Calculated properties

## IrPTe (Pbca, no. 61)
HSE06+D3 results
calculated E_gap: 1.74 eV